Computed values

The Lu_Hf–Lu_Hf complex in monoclinic hafnium dioxide (M_tot = 1 μ_B at q = +1, M_tot = 0 μ_B at q = 0) was studied in DFT (r2SCAN) (remark: one charge would lose its carrier to a band; such values missed their lab check), where its effective phonon energy at charge +1, +1/0 configuration coordinate equals 17 meV, its energy released on relaxing charge state 0 from the equilibrium geometry of charge state +1 to its own equals 0.82 eV, its Huang–Rhys factor in charge state 0, starting from the geometry of charge state +1 equals 25, its effective phonon energy at charge 0, +1/0 configuration coordinate equals 24 meV and its FWHM at 0 K of the luminescence from electron capture by a centre of charge +1 equals 0.46 eV.
Co on Y's site in cubic Y2O3 (space group Ia-3) (on the Y site with 6 O neighbours at a mean 2.28 Å, net spin 5 μB at charge +3 and 6 μB at charge +2) was studied in hybrid DFT (HSE06) (remark: the same atoms are lower as another defect; may be a broken-symmetry spin state; the spin is unsure; such values missed their lab check), where its effective phonon energy at charge +3, +3/+2 configuration coordinate equals 31 meV, its energy released on relaxing charge state +2 from the equilibrium geometry of charge state +3 to its own equals 1.18 eV, its Huang–Rhys factor in charge state +2, starting from the geometry of charge state +3 equals 31 and its effective phonon energy at charge +2, +3/+2 configuration coordinate equals 33 meV.
Within DFT (r2SCAN), a vacancy of Ti in anatase TiO2 (space group I41/amd) (net spin 0 μB at charge -2 and 1 μB at charge -3, in a metastable form at charge -2) (remark: one charge is never the lowest (negative U); one vibration describes it poorly; such values missed their lab check) is found to have an effective phonon energy at charge -2, -2/-3 configuration coordinate of 77 meV and an effective phonon energy at charge -3, -2/-3 configuration coordinate of 36 meV.